Simulation summary

Pt3NiAl4 (space group R3), substitutional Li impurity at the Ni site, 1 in 4 by GGA-PBEsol => lattice parameter along the a axis 6.819 angstrom, c-axis lattice parameter 8.348 angstrom, average bond length at the dopant site (7 nearest neighbors) 2.658 angstrom, lattice volume change on a per-atom basis 0.811 %
B2CSe, two-dimensional (2D) nanosheet by GGA-PBEsol => lattice parameter along the a axis 2.944 angstrom, average nearest-neighbor distance 1.739 angstrom, thickness d from the bottommost to the topmost atom 2.826 angstrom, mean interatomic distance between selenium and its 3 nearest neighbouring atoms 2.003 angstrom
InGa2Al3N6 (space group P3m1), substitutional Si impurity at the Al site (site 2 of 3), 1 in 9 by GGA-PBE => lattice parameter along the a axis 3.209 angstrom, c-axis lattice parameter 15.98 angstrom, average bond length at the dopant site (4 nearest neighbors) 1.806 angstrom, lattice volume change on a per-atom basis 0.137 %
wakefieldite (yttrium orthovanadate) by GGA-PBEsol => lattice parameter along the a axis 7.108 angstrom, c-axis lattice parameter 6.246 angstrom, ρ_calc 4.290 g/cc, average nearest-neighbor distance 1.806 angstrom, minimum nearest-neighbour distance 1.710 angstrom; vs measured: a = 7.119, c = 6.293 Å (zircon type, X-ray diffraction), density 4.21 g/cm³ (zircon)
copper aluminum diselenide (space group Amm2), substitutional Si impurity at the Al site, 1 in 9 by rev-vdW-DF2 => lattice parameter along the a axis 3.549 angstrom, b 3.543 angstrom, c-axis lattice parameter 12.94 angstrom, average bond length at the dopant site (5 nearest neighbors) 2.596 angstrom, lattice volume change on a per-atom basis 0.071 %
MgZn2O3 (space group Cm), Cu substituting for Zn (site 2 of 4), 1 in 12 by GGA-PBEsol => lattice parameter along the a axis 11.76 angstrom, b 3.254 angstrom, c-axis lattice parameter 7.654 angstrom, average bond length at the dopant site (4 nearest neighbors) 1.982 angstrom, lattice volume change on a per-atom basis -0.116 %
Cu3Au-type Pt3Pb, substitutional Cd impurity at the Pb site, 1 in 8 by GGA-PBEsol => lattice parameter along the a axis 4.057 angstrom, average bond length at the dopant site (12 nearest neighbors) 2.838 angstrom, lattice volume change on a per-atom basis -0.869 %
GaAlPAs (space group Pmm2) by GGA-PBEsol => lattice parameter along the a axis 3.931 angstrom, b 3.933 angstrom, c-axis lattice parameter 5.558 angstrom